{"compound": "gas-phase reaction AlMeCl2 + H2O → AlCl2(OH) + CH4", "method": "ωB97M-V//PBE0-D3(BJ)", "remark": "not checked against measurements", "ΔrH(298 K) [kJ mol⁻¹]": -120.9, "Gibbs free energy of reaction at 298 K and 1 bar [kJ mol⁻¹]": -117, "Gibbs free energy of reaction at 500 K and 1 bar [kJ mol⁻¹]": -115, "Gibbs free energy of reaction at 700 K and 1 bar [kJ mol⁻¹]": -113}
{"compound": "monoclinic hafnia", "space_group": "P21/c", "system": "defect pair of a substitutional F impurity at the O site and a substitutional Sn impurity at the Hf site, minimum-energy configuration at every charge state", "method": "DFT (r2SCAN)", "remark": "not checked against measurements", "relaxation volume of the defect with charge -1, electron chemical potential at the VBM [Å^3]": 14.6, "relaxation volume in charge state -1 with the Fermi level at the conduction band minimum [Å^3]": 13.7, "linear strain dependence of the formation energy under in-plane biaxial tension on (001), defect charge -1, Fermi level pinned at the valence band edge [meV/%]": -211, "first derivative of the defect formation energy with respect to tensile strain, [100] uniaxial stress, q = -1, Fermi level pinned at the top of the valence band [meV/%]": -123}
{"compound": "W⁻ + F channel of DEA to gaseous WF", "method": "PBE0-D3(BJ)//ωB97X-D3(BJ)", "remark": "not checked against measurements", "thermochemical threshold E_th(0 K) [eV]": 4.49}
{"compound": "amorphous In-Ga mixed oxide with a molar In-to-Ga ratio of 1:1", "system": "O atom (bonded to 3 In and 1 Ga; 3.93 Å from the defect) at an O vacancy holding one H (charge -1; as H on metal; the missing O was bonded to 3 In; nearest metals In at 1.7 Å, In at 1.9 Å, In at 2.4 Å, Ga at 3.4 Å and In at 3.4 Å)", "method": "LAK on r2SCAN geometries", "remark": "such values missed their lab check; a learned potential made the glass; metals trap two of the electrons, and in HSE06 such forms are almost never as stable as charge +1", "nuclear quadrupole coupling constant C_Q of ¹⁷O [MHz]": -3.45}
{"compound": "an isolated pair of neutral Ar and Fe atoms", "system": "lowest electronic state found, positive if the Fe end is positive", "method": "scalar-relativistic r2SCAN", "dipole moment at R = 0.5 Å [D]": -1.84, "dipole moment at R = 0.6 Å [D]": 3.21, "dipole moment at R = 0.7 Å [D]": 4.06, "dipole moment at R = 0.8 Å [D]": 3.05, "dipole moment at R = 0.9 Å [D]": 2.17, "dipole moment at R = 1 Å [D]": 0.93}
{"compound": "Zn-Si co-doped wurtzite GaN with 25% Zn and 25% Si on the cation sites", "system": "cell and ions relaxed to zero stress, single Ga24Zn12Si12N48 SQS cell", "method": "r2SCAN+rVV10", "effective coordination number of Ga": 3.9, "d_mean(Ga), bond length [Å]": 1.933, "effective coordination number of Zn": 3.9, "d_mean(Zn), bond length [Å]": 2.007, "effective coordination number of Si": 3.8, "d_mean(Si), bond length [Å]": 1.761}
{"compound": "a-Al2O3 (7.2 OH/nm²)", "system": "MoO2Cl2 adsorbed on a full inhibitor layer of pivalic acid (bound by tBuCOOH + OH* → C5H9O2* + H2O; 3.6 per nm²), less one molecule per cell,, 10 Pa gas pressure, 1.11 nm² cell", "method": "transition-state theory on ωB97M-V//r2SCAN+rVV10", "remark": "not checked against measurements; one patch of a glass that a learned potential made; the slab has a lower form; with estimated vibrations", "common logarithm of the fraction of sites occupied by the intact molecule at equilibrium at 400 °C, disregarding reactions": -5.8}
{"compound": "gas-phase ion-pair formation e⁻ + Zr(NH2)3(NMe2) → Zr(NH2)3⁺ + NMe2⁻ + e⁻", "method": "PBE0-D3(BJ)//ωB97X-D3(BJ)", "remark": "not checked against measurements", "thermochemical threshold E_th(0 K) [eV]": 8.90}